First-principles data

Compound; System; Method; Remark; Result
gaseous zinc dichloride (ZnCl2); "Cl atom (bonded to Zn; one of 2 alike), isolated molecule"; r²SCAN ΔSCF on r²SCAN+rVV10 geometries; its lab check passed, but lacked some of these elements; "Cl 2p3/2 core ionization energy (vacuum-level reference, calibrated using one measured peak) 206.07 eV; Cl 2p3/2 binding energy minus that of Cl bonded to H in gaseous HCl -1.32 eV; initial-state contribution to the Cl 2p3/2 core-level shift relative to Cl bonded to H in gas-phase HCl -0.23 eV; Cl 2p3/2 core-level shift minus its initial-state part, relative to Cl bonded to H in gas-phase HCl -1.09 eV"
an O vacancy near the interface of amorphous HfO2 on amorphous InGa3Zn2O8; 0.9 Å into the amorphous HfO2 from interface 2, total charge +1, reaction: H in the O vacancy → the vacancy + H on a nearby anion; r²SCAN + harmonic transition-state theory; "one path at one site in one model; only H's modes are counted; no tunnelling; not checked against measurements"; "deuterium kinetic isotope effect (kH/kD) on the forward rate constant at 125 °C 1.7; deuterium kinetic isotope effect (kH/kD) on the forward rate constant at 400 °C 1.5"
an antiparallel bilayer of PtSe2 in AbC CbA stacking; under a vertical pressure of 2 GPa, sites lettered from the bottom, anions in capitals; rev-vdW-DF2; "not checked against measurements; sensitive to the choice of valence shells"; "relative stacking energy (enthalpy) with AbC AcB set to zero 259.96 meV per unit cell; interlayer spacing d (between the facing atomic planes) 3.450 Å"
a-In–Ga–Zn–O with cation ratio In:Ga:Zn = 1:2:1; mean spectrum of 8 random O atoms, sample 4, generated by quenching, no defect introduced, smeared by 1 eV, energy axis anchored to the peak position measured for ZnO; LAK with a full core hole on r²SCAN geometries; "such values missed their lab check; a learned potential made the glass"; "oxygen K-edge XAS onset (0.25 Mb cross-section threshold) 532.14 eV; E_centroid (O K-edge XAS, 528–548 eV) 538.52 eV; O K-edge absorption peak energy (single peak) 534.2 eV"
aqueous-phase scission of the silicon–nitrogen bond in Si(CH3)(NH2)2-NHSiH3 (a molecular model for SiCN) by the F⁻ ion; plus 3 explicit H2O, etchant conc. 1 M, proceeding associatively; ωB97M-V/SMD//B3LYP-D4; "this method missed its lab check; in ωB97M-V/SMD it lies below a neighboring minimum, so is no barrier from that side"; ΔG(separated reactants → Si-N cleavage TS3) at 25 °C 73.5 kJ/mol
adsorbed CH3 on Al/Sc-terminated Al3Sc(111); -; rev-vdW-DF2; -; "vibrational zero-point energy change accompanying adsorption 0.13 eV; net atoms-in-molecules (AIM) charge of the adsorbate -0.76 e; work function change upon adsorption at one adsorbate per 1.16 nm² -0.15 eV; maximum harmonic vibrational wavenumber of the adsorbate 2977 cm⁻¹"
CH3C(C)C(CH3)O on Ru(0001); -; rev-vdW-DF2; -; "net atoms-in-molecules (AIM) charge of the adsorbate -0.76 e; work function change upon adsorption at one adsorbate per 1.02 nm² -0.88 eV; maximum harmonic vibrational wavenumber of the adsorbate 3060 cm⁻¹"
HF2⁻-induced splitting of Si(OSiH3)2F-OSiH3 (SiO2 model cluster) at its Si–O bond under aqueous conditions; 1 M etchant, 3 more waters treated explicitly, associative channel, distinct from the lowest-lying path found; ωB97M-V/C-PCM//B3LYP-D4; this method missed its lab check; largest free energy barrier at 25 °C measured from the reactants or any preceding minimum 60.2 kJ/mol
sylvanite (AgAuTe4); r2SCAN cell and atomic positions, with c > a > b; PBEsol + Boltzmann transport with a constant mean free path; "the same calculation in r2SCAN missed its lab check; without dispersion, so weakly bound layers or chains may lie too far apart; its Fermi surface is small, so slight doping could change this greatly; it has a gap, or nearly one, in some functional, so may be no metal; so anisotropic that a polycrystal's value can lie far from the mean"; directionally averaged low-field Hall coefficient R0 at T = 295 K 12.9 ×10⁻¹⁰ m³/C
gas-phase dissociation IrMe(CO)3 → Ir(CO)3 + CH3; -; r²SCAN-D4//ωB97X-D3(BJ); not checked against measurements; BDE(0 K) 2.56 eV
2H-stacked MoS2 (P63/mmc) in which niobium substitutes for 4.17% of the molybdenum atoms (impurity density 7.7×10²⁰ cm⁻³); layered bulk, neutral dopants in a periodic supercell, undoped r2SCAN+rVV10 lattice parameters, without SOC; TASK on r²SCAN+rVV10 geometries; not checked against measurements; "energy of the VBM above the Fermi level for the undoped host at the same hole concentration, assuming rigid bands 0.400 eV; N(EF) of the undoped host with rigid bands at the same hole concentration 3.2e+21 per eV per cm³"
gaseous hafnium tetraiodide (HfI4); Hf atom (bonded to 4 I), single molecule in vacuum; r²SCAN ΔSCF on r²SCAN+rVV10 geometries; "its lab check passed, but lacked some of these elements; less sure for a transition metal in a compound"; "Hf 4f7/2 core-level shift with respect to Hf bound to 4 Cl atoms in gaseous HfCl4 -0.98 eV; initial-state contribution to the Hf 4f7/2 core-level shift relative to Hf bonded to 4 Cl in gas-phase HfCl4 -0.07 eV; electronic relaxation part of the hafnium 4f7/2 XPS shift, referenced to Hf attached to 4 Cl in HfCl4 vapour -0.91 eV"
one Ag atom filling a single Ir vacancy 2.3 Å beneath the Al/Ir-terminated (110) facet of IrAl; -; r²SCAN+rVV10 on rescaled rev-vdW-DF2 geometries; the same calculation in rev-vdW-DF2 missed its lab check on pure metals; "substitution energy of Ag for Ir relative to bulk Ag and bulk Ir 1.87 eV; segregation energy relative to the equivalent site 4.4 Å below the surface (negative if this site is favored) -0.63 eV"
exit-channel complex of the gas-phase RhF6 + H → RhF5 + HF abstraction; on the triplet surface; ωB97X-D3(BJ); -; "S − S(separated reactants) at 298 K and 1 bar -67.9 J/(mol K); Hirshfeld charge of the first reactant fragment -0.26 e; net spin population on the first reactant fragment 2.00"
amorphous Ga2O3 with one O atom replaced by Cl; average over sites, Fermi energy at the conduction band bottom, with respect to ½Cl2 and ½O2; DD-PBE0; "a learned potential made the glass; not checked against measurements"; "formation energy in charge state +1 4.15 eV; formation energy in charge state -1 3.00 eV"
H-covered Si(001)-2×1 with rebonded SB steps; "reaction SiCl4(g) + H* → SiCl3* + HCl(g) (exchange with a surface group; the two bonds swap partners) at a surface Si atom that is rebonded to a step, 4.73 nm² cell"; r²SCAN+rVV10; "not checked against measurements; a lower path may exist"; "Ea (relative to the adsorbed state) 2.01 eV; ΔETS with reactants at infinite separation as reference 1.64 eV; Ea,rev (from adsorbed products) 1.50 eV; max(Ej − Ei) over all states i and later states j of the reaction path, including the desorbed state 2.01 eV"